1. scandium-doped wurtzite AlN (16.7% of cation sites), biaxially strained (+2%) (0001) film, single Al40Sc8N48 SQS, coherent polarization reversal through the layered hexagonal phase: GGA-PBEsol (remark: not checked against measurements) polarization switching barrier 157.7 meV per formula unit, ΔE between final and initial polarization states, E_final − E_initial, with dopants kept on their original sites 0.6 meV per formula unit
2. wurtzite GaN:Ge with 18.8% cation-site substitution and 6.25% of cation sites vacant for charge compensation, stress-free, single Ga36Ge9N48 special quasirandom structure, collective polarization reversal through the hexagonal-BN-like intermediate: LDA (remark: not checked against measurements) polarization switching barrier 386.9 meV per formula unit, ΔE between final and initial polarization states, E_final − E_initial, with dopants kept on their original sites 7.7 meV per formula unit, spontaneous polarization Ps (half the switched charge along c) 137.7 μC/cm2